First-principles data

ZnHfF6 (space group #163) | DFT (r2SCAN) (remark: doubtful) | mh* (harmonic average over directions) 2.783 m0
Ba2GaSbO6 (space group #225) | DFT (r2SCAN) (remark: doubtful) | mh* (harmonic average over directions) 1.036 m0
InGaAlTe3 (space group #8), biaxial ε∥ = +1.6%, (001) plane | r²SCAN+D3(BJ) | mh* (harmonic average over directions) 0.714 m0 | energy relative to the unstrained structure 2.624 meV per atom | average in-plane stress (tensile positive) 0.797 GPa
cubic AlN (space group #216), under an applied pressure of 9 GPa | vdW-DF-cx | mh* (harmonic average over directions) 1.054 m0
Cs2Rh2NiS4 (space group #67) | DFT-PBEsol (remark: doubtful: the gap is so narrow that the bands may be inverted) | mh* (harmonic average over directions) 1.077 m0
Sr3Bi2Se6 (space group R-3m), +2.4% uniaxial strain along [1-100], other dimensions held | rev-vdW-DF2 | mh* (harmonic average over directions) 0.622 m0 | energy relative to the unstrained structure 3.964 meV per atom | uniaxial normal stress (compression negative) 1.796 GPa
ordered Sc0.4In0.4Ga0.2N (space group #160) | SCAN (remark: doubtful) | mh* (harmonic average over directions) 0.463 m0
Ca3MgMo4O16 (space group #5), +1.5% [001]/[010] shear strain | DFT-PBEsol | mh* (harmonic average over directions) 3.081 m0 | energy relative to the unstrained structure -0.155 meV per atom | shear stress -0.196 GPa
ordered AlSb0.25As0.75 (space group #38) | WC | mh* (harmonic average over directions) 0.214 m0
Li2MnCl4 (space group #82) | sX-LDA | mh* (harmonic average over directions) 1.546 m0 | largest on-site spin moment 4.687 μ_B
NaLuCo4O8 (space group #216) | DFT-PBEsol (remark: doubtful) | mh* (harmonic average over directions) 5.235 m0
Ag2InSbSe4 (space group #40) | DFT (r2SCAN) | mh* (harmonic average over directions) 0.540 m0 | configurational energy (I-4 ordering taken as zero) -13.56 meV per atom
Na4ZnAs2 (space group #166) | vdW-DF-cx | mh* (harmonic average over directions) 0.714 m0
Mg2LaTaO6 (space group #148), uniaxial [11-20] strain of +2% | DFT-PBEsol (remark: doubtful) | mh* (harmonic average over directions) 2.520 m0
ordered Sc0.5Ga0.5YN2 (space group #65), at the lattice parameters of ScIn2GaN4 | HLE16 | mh* (harmonic average over directions) 0.456 m0
CO2 (space group #205), under an applied pressure of 2 GPa | r²SCAN+D4 (remark: doubtful) | mh* (harmonic average over directions) 3.404 m0
C18H14O2S2 (space group #2) | DFT (LDA) (remark: doubtful) | mh* (harmonic average over directions) 1.520 m0
C8H8Br4 (space group P21/c), at 1 GPa | r²SCAN+SOC | mh* (harmonic average over directions) 1.376 m0
ZnAl4As4Se (space group #160) | DFT-PBEsol | mh* (harmonic average over directions) 0.283 m0 | VRH shear modulus G 37.25 GPa | modulus of elasticity (Hill average) 94.97 GPa | C11 127.5 GPa | C12 45.50 GPa
GeTiO3 (space group #99), under an applied pressure of 12 GPa | OFR2 | mh* (harmonic average over directions) 0.528 m0
C4H3Cl2NS (space group #14), under an applied pressure of 3 GPa | rVV10 | mh* (harmonic average over directions) 1.874 m0
Ge2H12B2N2 (space group P21/c) | TASK (remark: doubtful) | mh* (harmonic average over directions) 2.373 m0
Sn3Pb5O8 (space group #107) | PBEsol+D3(BJ) | mh* (harmonic average over directions) 2.385 m0
Y2WO6 (space group #12) | mBJ (remark: doubtful) | mh* (harmonic average over directions) 2.992 m0